Simulation summary

compound, case, theory, remark, result
a 6-layer stack of WS2 in AbA BcB AbA CaC AbA BcB stacking, "sites lettered from the bottom, anions in capitals", r2SCAN+rVV10, -, spacing between the facing atomic planes of layers 1 and 2 (from the bottom) 3.133 Å; spacing between the facing atomic planes of layers 2 and 3 (from the bottom) 3.121 Å; spacing between the facing atomic planes of layers 3 and 4 (from the bottom) 3.120 Å; spacing between the facing atomic planes of layers 4 and 5 (from the bottom) 3.120 Å; spacing between the facing atomic planes of layers 5 and 6 (from the bottom) 3.131 Å
5-layer stack of InSe in AbbA BccB AbbA CaaC AbbA stacking, "stacking sequence read from the bottom up, capital letters denote anions", r2SCAN+rVV10, -, spacing between the facing atomic planes of layers 1 and 2 (from the bottom) 3.122 Å; spacing between the facing atomic planes of layers 2 and 3 (from the bottom) 3.113 Å; spacing between the facing atomic planes of layers 3 and 4 (from the bottom) 3.114 Å; spacing between the facing atomic planes of layers 4 and 5 (from the bottom) 3.125 Å
4L GaS (AbbA/CaaC/AbbA/BccB), "stacking sequence read from the bottom up, capital letters denote anions", rev-vdW-DF2, not checked against measurements, spacing between the facing atomic planes of layers 1 and 2 (from the bottom) 3.136 Å; spacing between the facing atomic planes of layers 2 and 3 (from the bottom) 3.131 Å; spacing between the facing atomic planes of layers 3 and 4 (from the bottom) 3.136 Å